Calculated properties

InAl4P5 (I-4) was studied in AM05 (remark: doubtful), where its electron effective mass equals 0.33 m_e.

Within DFT-PBEsol, Ba<sub>4</sub>Br<sub>5</sub>P (Immm) is found to have an electron effective mass of 0.48 m_e.

AgAlHg<sub>2</sub>Te<sub>4</sub> (I-42m) was studied in mTASK, where its electron effective mass equals 0.09 m_e.

Within mBEEF, Ge2SeTe (Pmc21) is found to have an electron effective mass of 0.25 m_e.

Within rVV10, WMoSSe3 (Pmc21) is found to have an electron effective mass of 0.72 m_e.

AlBInP<sub>3</sub> (Pmn2<sub>1</sub>) was studied in HISS, where its electron effective mass equals 0.34 m_e.

Rb3Te2Se (P3) was studied in DFT-r2SCAN, where its electron effective mass equals 0.27 m_e.

Within DFT-PBEsol, Ac<sub>4</sub>BrCl<sub>3</sub>O<sub>4</sub> (I4mm) is found to have an electron effective mass of 0.51 m_e.

Within BLYP, NbO<sub>10</sub>Ta<sub>3</sub> (Pm) (remark: doubtful) is found to have an electron effective mass of 0.78 m_e.

Within DFT-r2SCAN, AgCuRb<sub>2</sub>S<sub>4</sub>Zn<sub>2</sub> (C2/m) is found to have an electron effective mass of 0.38 m_e.

Within DFT-r2SCAN, Mg<sub>2</sub>S<sub>5</sub>SeZn<sub>4</sub> (P1) is found to have an electron effective mass of 0.22 m_e.

Bi<sub>4</sub>Cs<sub>4</sub>HgRb<sub>4</sub>Zn (C2/m) was studied in r²SCAN+SOC, where its electron effective mass equals 0.24 m_e.

At<sub>2</sub>Cd (R-3m) was studied in TASK (remark: doubtful), where its electron effective mass equals 0.20 m_e.

Al<sub>2</sub>GeO<sub>6</sub>Si (P31m) was studied in rSCAN, where its electron effective mass equals 0.47 m_e.

Al<sub>6</sub>AsP<sub>5</sub> (Cm) was studied in DFT (LDA) (remark: doubtful), where its electron effective mass equals 0.31 m_e.

LaBrI2 (Cmcm) was studied in r²SCAN+D3(BJ), where its electron effective mass equals 2.01 m_e.

GaInSe<sub>2</sub>Te<sub>2</sub>Zn (C2) was studied in DFT-HSE06, where its electron effective mass equals 0.16 m_e.

Within BEEF-vdW, Na<sub>4</sub>S<sub>2</sub>Se<sub>6</sub>SnTiZn<sub>2</sub> (Cm) is found to have an electron effective mass of 0.27 m_e.

Br<sub>4</sub>Cl<sub>2</sub>Cs<sub>2</sub>Po (I4/mmm) was studied in DFT-PBEsol, where its electron effective mass equals 0.46 m_e.

Cd<sub>3</sub>S<sub>8</sub>Zn<sub>5</sub> (Cm) was studied in DFT-PBEsol, where its electron effective mass equals 0.15 m_e.

Mg<sub>8</sub>S<sub>8</sub>SeTeZn<sub>2</sub> (Cm) was studied in HLE17, where its electron effective mass equals 0.27 m_e.

A sheet of La2GeI2 (R-3m) (1 layer) was studied in r²SCAN+D3(BJ), where its electron effective mass equals 0.31 m_e.

K<sub>2</sub>PbSeTe (P2<sub>1</sub>/m) was studied in DFT-r2SCAN, where its electron effective mass equals 0.40 m_e.

RbCdIrCl6 (P312) was studied in OFR2 (remark: doubtful), where its electron effective mass equals 4.66 m_e.